DFT results

Crystal	Symmetry	Case	Theory	Remark	Result
ZrPtSe4	No. 12	-	r2SCAN+D3(BJ)	-	hole mass (harmonic mean over directions) 0.597 m_e
CaPb4Te2Se3	No. 8	-	SG4	doubtful	hole mass (harmonic mean over directions) 0.245 m_e
InGaAl2B2P6	P1	-	TASK	-	hole mass (harmonic mean over directions) 0.299 m_e
KRb2Ag3O6	P2/m	-	revTPSS	-	hole mass (harmonic mean over directions) 1.659 m_e
CrCl3	-	two-dimensional crystal	PBEsol	-	hole mass (harmonic mean over directions) 3.001 m_e; mean in-plane Young's modulus of the sheet 35.75 N/m; largest spin moment on one atom 2.697 μB
SrPb2Te3	No. 12	-	mBEEF	doubtful	hole mass (harmonic mean over directions) 0.194 m_e
CsC2N5	No. 15	-	r2SCAN+SOC	doubtful	hole mass (harmonic mean over directions) 5.653 m_e
WSTe	No. 160	two-dimensional crystal, 2L	r2SCAN+rVV10+SOC	-	hole mass (harmonic mean over directions) 0.502 m_e